First-principles data

tetragonal Ti<sub>3</sub>Rh<sub>2</sub>Pd (P4/mmm, No. 123) was studied in SevenNet-0 (machine-learned potential), where its elastic constant C44 equals 25.59 GPa, its Poisson's ratio (Hill average) equals 0.430, its longitudinal speed of sound in a polycrystal equals 4.716 km/s, its transverse speed of sound in a polycrystal equals 1.655 km/s and its elastic Debye temperature equals 225.1 K.
Within r²SCAN, trigonal GeSiC (P3m1, No. 156) (6 GPa) is found to have a volume of 13 Å³/atom.
Within vdW-DF-C09, monoclinic ZrSnPtS<sub>6</sub> (Cm, No. 8) is found to have a volume of 21 Å³/atom.
Within r²SCAN, InGaPoSe2 (Cc) is found to have an electron effective mass of 0.18 m_e.
Within HSE, η-AuSn<sub>4</sub> (Ccce, No. 68) (ε = +1.6% along [001], all other strain components zero) is found to have a calculated band gap of 0.0 eV.
Within r²SCAN, rhombohedral SrPdNiZn (R3m, No. 160) is found to have a volume of 21 Å³/atom.
Within GGA-PBEsol, monoclinic Hg<sub>5</sub>ZnS<sub>5</sub>Te (Cm, No. 8) is found to have a formation energy of -0.2 eV/atom.
Within GGA-PBEsol, PdCuGa4 (P4/mmm) (remark: without LO-TO splitting) is found to have a highest zone-center phonon of 219 cm-1.
Within HSE06+BSE, monoclinic Sr<sub>2</sub>P<sub>2</sub>O<sub>7</sub> (C2/m, No. 12) (under +1.12% shear between [001] and [010]) is found to have a binding energy of the lowest direct exciton of 0.962 eV, an energy of the lowest bright exciton of 6.033 eV and a refractive index at 589 nm with excitons of 1.701.
trigonal AlSiCN (P3m1, No. 156) (2 GPa) was studied in PET-MAD-S 1.6 (machine-learned potential), where its volume equals 10 Å³/atom.
Within vdW-DF2, monoclinic K<sub>3</sub>RbGe<sub>2</sub>As<sub>4</sub> (Cm, No. 8) is found to have a formation energy of -0.4 eV/atom.
orthorhombic FrPtH<sub>2</sub> (Cmcm, No. 63) was studied in HSE, where its formation energy equals -0.3 eV/atom.